First-principles data

Formula  Space group  Method  Result  experiment
Au3VSe3S  R3m  PBE  second-order elastic constant C13 24.19 GPa; second-order elastic constant C33 51.63 GPa; second-order elastic constant C44 16.61 GPa  -
GaInN2  R-3m, rhombohedral  r2SCAN+rVV10  second-order elastic constant C13 98.93 GPa; second-order elastic constant C33 444.2 GPa; second-order elastic constant C44 116.2 GPa; ν (Hill average) 0.275; polycrystalline longitudinal sound velocity 6.704 km/s; polycrystalline transverse sound velocity 3.734 km/s  -
Al3As2Sb  P3m1, trigonal  vdW-DF-cx  second-order elastic constant C13 32.72 GPa; second-order elastic constant C33 124.2 GPa; second-order elastic constant C44 30.28 GPa  -
Al3GaP2Sb2  P-4m2, tetragonal  PBE  second-order elastic constant C13 45.54 GPa; second-order elastic constant C33 91.05 GPa; second-order elastic constant C44 44.46 GPa; ν (Hill average) 0.258; calculated Vickers hardness (empirical relation) 5.446 GPa; polycrystalline longitudinal sound velocity 5.414 km/s  -
MgCd3S2Se2  P3m1, trigonal  RPBE  second-order elastic constant C13 32.83 GPa; second-order elastic constant C33 74.42 GPa; second-order elastic constant C44 13.01 GPa  -
PtCaSr3O6  R-3c, rhombohedral  PBE  second-order elastic constant C13 60.33 GPa; second-order elastic constant C33 214.9 GPa; second-order elastic constant C44 58.24 GPa; ν (Hill average) 0.270; polycrystalline longitudinal sound velocity 5.349 km/s; polycrystalline transverse sound velocity 3.003 km/s  -
HgLiNa  P-6m2, hexagonal  RPBE  second-order elastic constant C13 10.22 GPa; second-order elastic constant C33 18.08 GPa; second-order elastic constant C44 6.10 GPa; ν (Hill average) 0.295; polycrystalline longitudinal sound velocity 2.311 km/s; polycrystalline transverse sound velocity 1.246 km/s  -
wurtzite AlN  P63mc  PBEsol  second-order elastic constant C13 105.9 GPa; second-order elastic constant C33 356.5 GPa; second-order elastic constant C44 112.0 GPa; ν (Hill average) 0.251; calculated Vickers hardness (empirical relation) 18.16 GPa; polycrystalline longitudinal sound velocity 10.54 km/s  C13 100 GPa (wurtzite, 300 K), C33 395 GPa (hexagonal, single crystal, 298 K), C44 118 GPa (hexagonal, single crystal, 298 K), Poisson's ratio 0.25 (ceramic, hot-pressed), Vickers hardness 12 GPa (ceramic, hot-pressed), longitudinal speed of sound 11354 m/s (wurtzite)
Mg3SeTe2  I-4m2, tetragonal  PBEsol  second-order elastic constant C13 34.85 GPa; second-order elastic constant C33 46.66 GPa; second-order elastic constant C44 17.62 GPa; ν (Hill average) 0.357; polycrystalline longitudinal sound velocity 3.930 km/s; polycrystalline transverse sound velocity 1.851 km/s  -
MoWS2Se2  P-6m2, hexagonal  PBE+D3(BJ)  second-order elastic constant C13 11.77 GPa; second-order elastic constant C33 66.34 GPa; second-order elastic constant C44 22.51 GPa  -
ZnAgPt2  P4/mmm, tetragonal  PBE  second-order elastic constant C13 141.4 GPa; second-order elastic constant C33 188.2 GPa; second-order elastic constant C44 62.70 GPa; ν (Hill average) 0.360; polycrystalline longitudinal sound velocity 3.908 km/s; polycrystalline transverse sound velocity 1.825 km/s  -
Al2GaInO6  R3, rhombohedral  PBEsol  second-order elastic constant C13 115.5 GPa; second-order elastic constant C33 336.4 GPa; second-order elastic constant C44 84.86 GPa; ν (Hill average) 0.293; polycrystalline longitudinal sound velocity 7.768 km/s; polycrystalline transverse sound velocity 4.203 km/s  -
HgCdMgS3  P3m1, trigonal  LDA  second-order elastic constant C13 48.76 GPa; second-order elastic constant C33 94.75 GPa; second-order elastic constant C44 13.73 GPa; ν (Hill average) 0.388; polycrystalline longitudinal sound velocity 4.148 km/s; polycrystalline transverse sound velocity 1.776 km/s  -
AlNiMn6C2  P4/mmm, tetragonal  PBEsol  second-order elastic constant C13 75.48 GPa; second-order elastic constant C33 420.6 GPa; second-order elastic constant C44 82.80 GPa; highest spin magnetic moment among all atomic sites 2.051 μ_B  -
In4Se3S  P3m1  PBE+D3(BJ)  second-order elastic constant C13 14.56 GPa; second-order elastic constant C33 36.89 GPa; second-order elastic constant C44 11.16 GPa; ν (Hill average) 0.270  -
SnScSe2I  I-4m2, tetragonal  LDA  second-order elastic constant C13 32.03 GPa; second-order elastic constant C33 80.97 GPa; second-order elastic constant C44 8.25 GPa; ν (Hill average) 0.372; polycrystalline longitudinal sound velocity 3.612 km/s; polycrystalline transverse sound velocity 1.633 km/s  -